Simulation summary

Compound  Space group  Functional  Remark  E_f [eV/atom]
trigonal GaB₂P₃  P3m1  r2SCAN+D3(BJ)  doubtful: it includes the strain energy of another functional's geometry  -0.24
ZrTiPt  P4/nmm  HSE  -  -0.78
cubic Zr₃Ga  Pm-3n  HSE  doubtful: it includes the strain energy of another functional's geometry  -0.30
Ti5Rh4Al  P4/mmm  SCAN+rVV10  doubtful: it includes the strain energy of another functional's geometry  -0.77
monoclinic LaBiO₂Se  P2₁/m  GGA-PBEsol  -  -2.05
rhombohedral Ca₂Pt₃Au  R-3m  r2SCAN+rVV10  -  -0.90
BaYCuSe3  Cmcm  GGA-PBEsol  -  -1.62
tetragonal Cu₅InSb  P4/mmm  GGA-PBEsol  -  0.10
monoclinic PbCdSn₂Se₄  P2/m  WC  doubtful: it includes the strain energy of another functional's geometry  -0.45
hexagonal InSnSb  P6₃mc  r²SCAN  -  0.00
Cr3PtN  Pm-3m  OFR2  not the ground state; doubtful  -0.33
rhombohedral V₂In₂N  R-3m  GGA-PBEsol  -  -0.54